DFT results

Task: estimate the PBEsol result for Ba$_2$SbVO$_6$ (Fm$\bar{3}$m).
Answer: lattice parameter a 8.085 Å, volumetric mass density 6.829 g/cc, average nearest-neighbor distance ⟨d$_{NN}$⟩ 2.184 Å and mean bond length at the Ba site for 12-fold coordination 2.858 Å

Q: What does r2SCAN give for MnNiTi2O6 (R3)?
A: The lattice parameter a is 5.087 Å and the c lattice constant is 13.84 Å.

Task: estimate the PBEsol result for substitutional Ga on the Sn site (GaSn) in β-tin nitride (1 out of 12).
Answer: lattice parameter a 8.781 Å, c lattice constant 3.408 Å, ⟨d$_{NN}$⟩ (dopant site, 4-fold coordination) 1.933 Å and relative change in volume per atom -1.837 %

Q: What does PBE+D3(BJ) give for substitutional Fe on the Ga site (FeGa) (site 2 of 3) in ordered In$_{0.25}$Ga$_{0.75}$Se (P3m1) (1 out of 12)?
A: The lattice parameter a is 3.851 Å, the c lattice constant is 15.81 Å, the ⟨d$_{NN}$⟩ (dopant site, 4-fold coordination) is 2.391 Å and the relative change in volume per atom is -0.870 %.

Task: estimate the PBEsol result for cubic antiperovskite Na$_3$OCl.
Answer: lattice parameter a 4.482 Å
As measured, it has a = 4.496 Å (antiperovskite).

Task: estimate the PBEsol result for substitutional Al on the Si site (AlSi) (site 1 of 3) in TaSi$_3$C$_2$Ge$_2$ (Cm) (1 out of 9).
Answer: lattice parameter a 9.800 Å, b 3.049 Å, c lattice constant 7.691 Å, ⟨d$_{NN}$⟩ (dopant site, 3-fold coordination) 1.940 Å and relative change in volume per atom 0.934 %

Q: What does PBE give for F substituting for O (6-fold site) in SrTiO3 (Imma) (8.33% F)?
A: The lattice parameter a is 5.589 Å, the b is 7.909 Å, the c lattice constant is 5.589 Å, the ⟨d$_{NN}$⟩ (dopant site, 2-fold coordination) is 2.147 Å and the relative change in volume per atom is 1.294 %.

Q: What does PBEsol give for Ir substituting for Pt (site 4 of 4) in Fe4Pt5Ni7 (Cmm2) (20% Ir)?
A: The lattice parameter a is 7.207 Å, the b is 7.369 Å, the c lattice constant is 7.363 Å, the ⟨d$_{NN}$⟩ (dopant site, 12-fold coordination) is 2.574 Å and the relative change in volume per atom is -0.639 %.

Task: estimate the PBE+D3(BJ) result for substitutional Si on the In site (SiIn) (next to 1 In and 3 Se) in In$_3$GaTe$_2$Se$_2$ (P3m1) (1 out of 12).
Answer: lattice parameter a 4.125 Å, c lattice constant 16.56 Å, ⟨d$_{NN}$⟩ (dopant site, 4-fold coordination) 2.437 Å and relative change in volume per atom -1.001 %

Q: What does PBEsol give for substitutional As on the Si site ($\mathrm{As_{Si}}$) in ScVSi$_2$S$_2$ (P4mm) (1 out of 8)?
A: The lattice parameter a is 3.435 Å, the c lattice constant is 7.637 Å, the ⟨d$_{NN}$⟩ (dopant site, 8-fold coordination) is 2.601 Å and the relative change in volume per atom is 0.805 %.

Task: estimate the PBEsol result for MgHgSeTe (R3m).
Answer: lattice parameter a 4.434 Å and c lattice constant 21.43 Å

Q: What does r2SCAN give for magnesium antimonide (P$\bar{3}$m1)?
A: The lattice parameter a is 4.568 Å and the c lattice constant is 7.241 Å.
Experiment gives Mg3Sb2 (P-3m1) a = 4.582, c = 7.244 Å (hexagonal).

Task: estimate the r2SCAN result for vanadium disilicide (P3$_1$12).
Answer: lattice parameter a 4.532 Å and c lattice constant 6.321 Å

Q: What does PBEsol give for HgZnSSe (R3m)?
A: The lattice parameter a is 4.069 Å, the c lattice constant is 19.96 Å, the volumetric mass density is 6.560 g/cc, the average nearest-neighbor distance ⟨d$_{NN}$⟩ is 2.404 Å and the smallest interatomic separation is 2.305 Å.

Q: What does PBE give for substitutional C on the N site (CN) (next to 3 Mg and 2 Sn) in magnesium tin nitride (P$\bar{6}$m2) (1 out of 16)?
A: The lattice parameter a is 3.755 Å, the c lattice constant is 4.410 Å, the ⟨d$_{NN}$⟩ (dopant site, 5-fold coordination) is 2.234 Å and the relative change in volume per atom is 1.230 %.

Task: estimate the PBEsol result for NaInS$_2$ (R$\bar{3}$m).
Answer: lattice parameter a 3.800 Å, c lattice constant 19.89 Å, volumetric mass density 4.044 g/cc, average nearest-neighbor distance ⟨d$_{NN}$⟩ 2.694 Å and mean bond length at the Na site for 6-fold coordination 2.875 Å
In the lab, it shows a = 3.803, c = 19.89 Å (α-NaFeO2 type, X-ray diffraction).

Task: estimate the r2SCAN result for ordered ZnS$_{0.5}$Se$_{0.5}$ (R3m).
Answer: lattice parameter a 3.908 Å and c lattice constant 19.16 Å

Q: What does r2SCAN give for anti-NiAs-type niobium nitride?
A: The lattice parameter a is 2.969 Å and the c lattice constant is 5.584 Å.
Experimentally, it has a = 2.968, c = 5.535 Å (δ (NbN II), hexagonal, X-ray powder diffraction).

Q: What does r2SCAN give for Ga substituting for Zn in orthorhombic ZnSb (Pbca) (12.5% Ga)?
A: The lattice parameter a is 6.236 Å, the b is 7.792 Å, the c lattice constant is 8.190 Å, the ⟨d$_{NN}$⟩ (dopant site, 5-fold coordination) is 2.809 Å and the relative change in volume per atom is 1.710 %.

Task: estimate the PBE result for In$_2$AlP$_3$ (Imm2).
Answer: lattice parameter a 4.098 Å, b 12.30 Å, c lattice constant 5.805 Å, volumetric mass density 3.968 g/cc, average nearest-neighbor distance ⟨d$_{NN}$⟩ 2.447 Å and mean bond length at the In site for 4-fold coordination 2.570 Å

Q: What does r2SCAN give for Sr$_2$Pd$_4$As$_2$BiP (P4mm)?
A: The lattice parameter a is 4.406 Å, the c lattice constant is 10.76 Å, the volumetric mass density is 7.875 g/cc, the average nearest-neighbor distance ⟨d$_{NN}$⟩ is 2.687 Å and the mean bond length at the Bi site for 5-fold coordination is 2.798 Å.

Task: estimate the r2SCAN result for substitutional F on the O site (FO) in lithium niobite (P6$_3$/mmc) (1 out of 16).
Answer: lattice parameter a 2.897 Å, c lattice constant 10.57 Å, ⟨d$_{NN}$⟩ (dopant site, 6-fold coordination) 2.216 Å and relative change in volume per atom 0.918 %

Q: What does r2SCAN give for Sn substituting for Sb in In3As2Sb (I-4m2) (1 in 5)?
A: The lattice parameter a is 4.415 Å, the c lattice constant is 18.85 Å, the ⟨d$_{NN}$⟩ (dopant site, 4-fold coordination) is 2.758 Å and the relative change in volume per atom is -0.404 %.

Task: estimate the PBE result for substitutional Ge on the Al site (GeAl) in ordered In$_{0.75}$Al$_{0.25}$N (P3m1) (1 out of 4).
Answer: lattice parameter a 3.476 Å, c lattice constant 11.37 Å, ⟨d$_{NN}$⟩ (dopant site, 4-fold coordination) 2.043 Å and relative change in volume per atom 1.149 %

Q: What does PBEsol give for substitutional Pb on the In site (PbIn) in ordered InP$_{0.5}$As$_{0.5}$ (P$\bar{4}$m2) (Pb doping level: 12.5%)?
A: The lattice parameter a is 4.268 Å, the c lattice constant is 6.037 Å, the ⟨d$_{NN}$⟩ (dopant site, 4-fold coordination) is 2.712 Å and the relative change in volume per atom is 2.878 %.

Task: estimate the PBE result for substitutional Zr on the Ti site (ZrTi) in tetragonal perovskite lead titanate (1 out of 6).
Answer: lattice parameter a 3.882 Å, c lattice constant 4.734 Å, mean shortest interatomic distance from the doping site 1.925 Å and relative change in volume per atom 1.504 %

Q: What does PBEsol give for a film with its surfaces parallel to the (010) planes of ordered Ta$_{0.25}$Nb$_{0.75}$Ru (with a thickness of about 12 Å, orientation given in the ordered crystal's own axes)?
A: The lattice parameter a is 3.054 Å, the b is 6.808 Å, the average nearest-neighbor distance ⟨d$_{NN}$⟩ is 2.615 Å and the thickness excluding van der Waals radii is 11.00 Å.

Q: What does r²SCAN+rVV10 give for GeSb2Se2Te2 (R3m)?
A: The lattice parameter a is 4.125 Å and the c lattice constant is 40.54 Å.

Task: estimate the PBEsol result for InGa2AlP4 (Cm).
Answer: lattice parameter a 14.58 Å, b 3.915 Å and c lattice constant 6.777 Å

Q: What does r2SCAN give for substitutional Cl on the F site (ClF) in calcium fluoride (Fm$\bar{3}$m) (1 out of 32)?
A: The lattice parameter a is 5.492 Å, the ⟨d$_{NN}$⟩ (dopant site, 4-fold coordination) is 2.603 Å and the relative change in volume per atom is 2.935 %.

Task: estimate the PBE result for Sb$_2$BiBrI$_2$ (P2$_1$).
Answer: lattice parameter a 4.446 Å, b 9.982 Å, c lattice constant 10.35 Å, volumetric mass density 5.685 g/cc, average nearest-neighbor distance ⟨d$_{NN}$⟩ 3.021 Å and conventional unit-cell parameter β 90.01 °

Q: What does PBEsol give for Hf$_2$CN (R$\bar{3}$m)?
A: The lattice parameter a is 3.223 Å and the c lattice constant is 31.48 Å.